Crystal & Space group & System & Functional & Remark & Result \\
\hline
orthorhombic LaPdIn2 intermetallic & Cmcm & (001) surface plane, a half layer of In termination above LaPd & DFT (r2SCAN) & - & workfunction 3.7 eV \\
rhombohedral Zr2Co3Sn2 intermetallic & R3m & (01-12) surface plane, 2 Zr termination above 2 Co & DFT (r2SCAN) & - & workfunction 3.0 eV \\
monoclinic GaAl2P3 (gallium aluminum phosphide) & Cc & Mg_Ga & r²SCAN with HSE06 band edges & - & charge-state transition level (-1/0) referenced to the VBM 0.08 eV; charge-state transition level (-1/0) under the CBM 2.21 eV \\
Ag2Te2O7 & Imma & (101) surface, ending in half a plane of O over 2 O and 2 O and, on the other side, ending in half a plane of O over O & DFT (r2SCAN) & - & surface energy γ̄ (mean of top and bottom surfaces) 1.00 J/m2; mean tensile surface stress averaged over in-plane directions 0.4 N/m \\
tetragonal CdGeN2(001) slab & I-42d & a half layer of N termination above CdGe, from the bulk band edges & hybrid DFT (HSE06) & - & ionization potential (IP) 7.4 eV \\
monoclinic YOF & P2_1/c & N_O & r²SCAN with HSE06 band edges & - & number of unpaired electrons per defect of charge +3 2; number of unpaired electrons per defect of charge +2 1; number of unpaired electrons per defect of charge 0 1; number of unpaired electrons per defect of charge -1 0.00 \\
VxMn1−xB2 (x = 0.25) & P6/mmm & substitutionally disordered alloy & DFT (r2SCAN) & - & V/N 8 Å³/atom \\
orthorhombic MnFe5 intermetallic & Amm2 & (102) surface plane, MnFe termination above Fe and, on the other side, 2 Fe termination above Fe & DFT (r2SCAN) & - & surface energy γ̄ (mean of top and bottom surfaces) 2.30 J/m2; mean tensile surface stress averaged over in-plane directions 0.7 N/m \\
baddeleyite (ZrO2) & - & nearest-neighbor Sc_Zr–Sc_Zr pair & hybrid DFT (HSE06) & - & binding energy for EF = Ev + Eg/2 (positive means attraction) -0.15 eV; binding energy for n-type limit, EF = Ec (positive means attraction) -0.15 eV; binding energy for neutral defects (positive means attraction) 1.22 eV \\
orthorhombic SrFe2OS2(021) slab & Pmmn & S termination above FeO, S and Fe & DFT (r2SCAN) & - & mean tensile surface stress (τ11 + τ22)/2 0.1 N/m \\
low quartz (SiO2) & - & nearest-neighbor N_O–Cu_i pair & DFT (r2SCAN) & the host may rearrange around N_O–Cu_i(-2) & metastable charge-state transition level (-2/-1) referenced to the VBM 5.35 eV \\
monoclinic Rb2GeS3 & C2/m & Cl_S, Wyckoff 4i, x = 0.39, y = 0, z = 0.59, growth conditions giving the defect its lowest formation energy & r²SCAN+rVV10 with HSE06 band edges & - & defect formation energy E^f for a mid-gap Fermi level 0.98 eV \\
3C-SiC & - & migration of the lithium interstitial, q = +1 & RPA+ on r²SCAN's orbitals & this method missed its lab check & three-dimensional diffusion barrier 2.03 eV \\
AgInTeSe & I-42d & substitutionally disordered alloy & hybrid DFT (HSE06) & - & calculated bowing constant of the band gap 0.29 eV \\
tetragonal La5Zn2Sn intermetallic & I4/mcm & (001) surface plane, Sn termination above 2 La and, on the other side, 2 La termination above LaZn2 & DFT (r2SCAN) & - & surface energy γ̄ (mean of top and bottom surfaces) 0.89 J/m2; mean tensile surface stress averaged over in-plane directions 0.7 N/m \\
monoclinic MnTa2Te6 (manganese tantalum telluride) & C2/m & (20-1) surface plane, Te termination above 2 Te & r²SCAN+rVV10 & - & energy per unit area to cleave the crystal 28.0 meV/Å^2; mean tensile surface stress (τ11 + τ22)/2 0.6 N/m \\